First-principles data

| crystal | case | functional | stretched C-O bond length in the TS geometry (bond breaking) [angstrom] | absolute value of the transition-state imaginary frequency, frozen slab [cm⁻¹] | net adsorbate charge at the transition state from Bader analysis [e] | ZPE difference between transition state and initial state [eV] |
|---|---|---|---|---|---|---|
| loss of one O atom from adsorbed HCHO to the Al/Ru-terminated RuAl(110) surface, leaving CH2* and O* | - | rev-vdW-DF2 | 1.82 | 497 | -1.36 | -0.08 |
| the reaction acac* → CH3CCHC(CH3)O* + O* on Al-terminated Ni2Al3(10-11) | acac: acetylacetonate | rev-vdW-DF2 | 1.98 | 161 | -3.95 | -0.08 |
| elementary step CCHCHCO* + * → CCHCHC* + O* on Ir(100) | - | rev-vdW-DF2 | 2.13 | 297 | -1.14 | -0.07 |
| reaction HCOOH* → HCO* + OH* on Ru(0001) precovered with 3.1 Me-amd per nm² | 1.59 nm² cell, Me-amd: N,N'-dimethylacetamidinate | rev-vdW-DF2 | 2.04 | 202 | -0.85 | -0.04 |